We ran r2SCAN+U on MnTiO2 in I41/amd and found that its ρ is 5.17 g/cm³ and its formation energy with respect to competing phases is 273 meV/atom.

We ran r2SCAN+rVV10 on GaGeBi2 in Pm and found that its ρ is 7.66 g/cm³, its formation energy with respect to competing phases is 51 meV/atom, its E_coh per atom is 3.00 eV per atom and its electronic DOS g(EF) is 0.10 per eV per atom.

We ran r2SCAN+U on La2VO5 in P21 and found that its ρ is 6.66 g/cm³ and its formation energy with respect to competing phases is 24 meV/atom.

We ran r²SCAN on NaTiHg in Cmcm and found that its ρ is 6.91 g/cm³, its formation energy with respect to competing phases is 183 meV/atom, its E_coh per atom is 2.08 eV per atom and its electronic DOS g(EF) is 0.47 per eV per atom.

When Fe3CoAl4 in P4/mmm is calculated with r²SCAN, the ρ is 5.66 g/cm³, the formation energy with respect to competing phases is 15 meV/atom, the E_coh per atom is 4.44 eV per atom and the electronic DOS g(EF) is 0.23 per eV per atom.

When SrI2 in Fm-3m is calculated with r²SCAN, the ρ is 4.36 g/cm³, the formation energy with respect to competing phases is 54 meV/atom and the E_coh per atom is 3.34 eV per atom. As measured, SrI2 (Pbca) has a density of 4.437 g/cm³ and a cohesive energy of 224.2 kcal/mol.

We ran r2SCAN+U on SrMnWO6 in Pmmm and found that its ρ is 6.11 g/cm³ and its formation energy with respect to competing phases is 169 meV/atom.

We ran r²SCAN on Li5(B2H7)2(BH4)3 in P21/c and found that its ρ is 0.72 g/cm³, its formation energy with respect to competing phases is 29 meV/atom and its E_coh per atom is 3.24 eV per atom.

We ran r2SCAN+rVV10 on RuWO4N in Cmmm and found that its ρ is 6.45 g/cm³, its formation energy with respect to competing phases is 295 meV/atom, its E_coh per atom is 5.78 eV per atom and its electronic DOS g(EF) is 0.13 per eV per atom.

We ran HSE06 on Cs4Ag2VPS8 in P-1 and found that its ρ is 3.41 g/cm³ and its formation energy with respect to competing phases is -6 meV/atom.

We ran r2SCAN+U+rVV10 on CrMoF7 in P-1 and found that its ρ is 4.17 g/cm³ and its formation energy with respect to competing phases is 7 meV/atom.

When Sc2IrO5 in P-1 is calculated with r²SCAN, the ρ is 6.36 g/cm³, the formation energy with respect to competing phases is 172 meV/atom, the E_coh per atom is 6.27 eV per atom and the electronic DOS g(EF) is 0.07 per eV per atom.

When ZnTiSb2O6 in P21/c is calculated with r2SCAN+rVV10, the ρ is 4.55 g/cm³, the formation energy with respect to competing phases is 79 meV/atom and the E_coh per atom is 4.93 eV per atom.

When BaTi2As2 in I4/mmm is calculated with r²SCAN, the ρ is 5.38 g/cm³, the formation energy with respect to competing phases is 80 meV/atom, the E_coh per atom is 4.50 eV per atom and the electronic DOS g(EF) is 0.80 per eV per atom.

When MnAl3N4 in P3m1 is calculated with r²SCAN, the ρ is 3.73 g/cm³, the formation energy with respect to competing phases is 89 meV/atom, the E_coh per atom is 5.43 eV per atom and the electronic DOS g(EF) is 0.19 per eV per atom.

We ran r²SCAN on YAl3O6 in C2/c and found that its ρ is 4.14 g/cm³, its formation energy with respect to competing phases is 42 meV/atom and its E_coh per atom is 6.64 eV per atom.